Calculated properties

Within rev-vdW-DF2//r2SCAN+rVV10, the ligand transfer F* + BBr3 → Br* + BFBr2, which hands Br to a top Zn atom (originally bonded to 5 F) on ZnF2(110) surface (1.65 nm² cell) (remark: not checked against measurements) is found to have a relative energy of the most stable bound configuration found, referenced to the separated reactants of -1.78 eV.